Calculations on half-Heusler TiPtGe (F-43m) (+2% uniaxial strain along [001], other dimensions held) with WC yield a strain energy of 4.524 meV per atom and a uniaxial tensile stress (negative in compression) of 4.030 GPa.
With r2SCAN meta-GGA, we obtain for low cristobalite (silica) (uniaxial strain ∥ [001]: +3%) a strain energy of 1.766 meV per atom and a uniaxial tensile stress (negative in compression) of 1.299 GPa.
Calculations on Ca4Si2Se7S (Pm, no. 6) ((100)-plane biaxial strain: +1.6%) with PET-OMAD-S+D3(BJ) (machine-learned potential) yield a strain energy of 2.707 meV per atom and a half-trace of the in-plane stress tensor (compression negative) of 1.140 GPa.
Calculations on ScInW2N6 (Pm, no. 6) ((100)-plane biaxial strain: -2%) with r2SCAN meta-GGA yield a strain energy of 7.955 meV per atom and a half-trace of the in-plane stress tensor (compression negative) of -4.489 GPa.
With DFT-LDA, we obtain for skippenite (Bi2Se2Te) (R-3m) (+3.6% shear strain between [1-100] and [11-20]) a strain energy of 3.878 meV per atom and a shear component of the stress tensor of 1.181 GPa.
With r2SCAN meta-GGA, we obtain for B2NAs (P-4m2, no. 115) (uniaxial strain ∥ [001]: +0.8%) a strain energy of 0.750 meV per atom and a uniaxial tensile stress (negative in compression) of 3.363 GPa.
With DFT (PBEsol), we obtain for bct silicon (I4/mmm, no. 139) (uniaxial strain ∥ [001]: +0.75%) a strain energy of 0.607 meV per atom and a uniaxial tensile stress (negative in compression) of 1.222 GPa.
With PET-OMat-S (machine-learned potential), we obtain for Zr5TiSn2 (I4/mmm, no. 139) (+3% shear deformation between [001] and [110]) a strain energy of 3.583 meV per atom and a shear component of the stress tensor of 1.735 GPa.
With DFT (PBEsol), we obtain for Cs2Cd2SSe2 (C2/m) (-1% biaxial strain in the (100) plane) a strain energy of 0.814 meV per atom and a half-trace of the in-plane stress tensor (compression negative) of -0.407 GPa.
With DFT-LDA, we obtain for beta-indium monoselenide (uniaxial strain ∥ [11-20]: -0.5%) a strain energy of 0.136 meV per atom and a uniaxial tensile stress (negative in compression) of -0.307 GPa.
Calculations on Hg3ZnSe4 (R3m, no. 160) (+2% biaxial strain parallel to (11-20), zero out-of-plane strain) with Stillinger-Weber (force field) yield a strain energy of 7.881 meV per atom and a half-trace of the in-plane stress tensor (compression negative) of 2.306 GPa.
With DFT (PBEsol), we obtain for monoclinic nickel diphosphide ((010)-plane biaxial strain: -1.5%) a strain energy of 5.770 meV per atom and a half-trace of the in-plane stress tensor (compression negative) of -4.333 GPa.